[PBEsol on r²SCAN geometries] cubic RhAl (Pm3̄m, #221), In impurity, rich limits set by the pure elements or spontaneous vacancies, ignoring other compounds (remark: the same calculation in r2SCAN missed its lab check; may not be converged with the cell's size; this route is in doubt): Q (V_Rh mechanism, equilibrium, Rh-rich, from the most stable site) = 9.67 eV, equilibrium Ea for Rh-vacancy-assisted diffusion from the ground-state site, Al-rich = 3.87 eV